cesium hexaiodoplatinate(IV) [Fm-3m, #225], carriers: holes / HSE06 with spin-orbit coupling where it matters, averaged at 300 K / mean hole mass in HSE06 1.43 mₑ
rock-salt LaN [Fm-3m] / HSE06 with spin-orbit coupling where it matters, averaged at 300 K / mean hole mass in HSE06 0.61 mₑ
zirconium nitride fluoride [P21/m, #11] / HSE06 with spin-orbit coupling where it matters, averaged at 300 K, over all directions / mean hole mass in HSE06 0.76 mₑ
Sn2GeI6 [R-3, #148], carriers: holes / HSE06 with spin-orbit coupling where it matters, averaged at 300 K / mean hole mass in HSE06 1.10 mₑ
Sr3PbO4 [Fmm2, #42] / HSE06 with spin-orbit coupling where it matters, averaged at 300 K, over all directions / mean hole mass in HSE06 0.46 mₑ
CdRe2O8 [P-3m1], carriers: holes / HSE06 with spin-orbit coupling where it matters, averaged at 300 K, over all directions / mean hole mass in HSE06 4.10 mₑ
24R-carborundum / HSE06 with spin-orbit coupling where it matters, averaged at 300 K, over all directions / mean hole mass in HSE06 1.28 mₑ [measured: SiC (6H, P63mc): hole mass 1 m_e (p-type, Hall measurements)]
ordered ZrSe1.5S1.5 [Pm, #6] / HSE06 with spin-orbit coupling where it matters, averaged at 300 K, over all directions / mean hole mass in HSE06 0.49 mₑ
ZrSe2S [P21/m, #11], carriers: both / HSE06 with spin-orbit coupling where it matters, averaged at 300 K, over all directions / mean hole mass in HSE06 1.31 mₑ
MgAlAsSe [R3m, #160] / HSE06 with spin-orbit coupling where it matters, averaged at 300 K, over all directions / mean hole mass in HSE06 0.50 mₑ
Ag4MoO4 [I-4, #82], carriers: holes / HSE06 with spin-orbit coupling where it matters, averaged at 300 K, over all directions / mean hole mass in HSE06 0.22 mₑ
scandium digermanate [Fd-3m, #227], carriers: holes / HSE06 with spin-orbit coupling where it matters, averaged at 300 K / mean hole mass in HSE06 2.15 mₑ
ZrTe2Br5 [C2/m] / HSE06 with spin-orbit coupling where it matters, averaged at 300 K / mean hole mass in HSE06 2.03 mₑ
LiSH [P4/nmm] / HSE06 with spin-orbit coupling where it matters, averaged at 300 K, over all directions / mean hole mass in HSE06 1.73 mₑ
CaPbSe2 [I41/amd, #141], carriers: both / HSE06 with spin-orbit coupling where it matters, averaged at 300 K / mean hole mass in HSE06 0.22 mₑ
SrCaZnP2 [Cmc21, #36] / HSE06 with spin-orbit coupling where it matters, averaged at 300 K / mean hole mass in HSE06 0.42 mₑ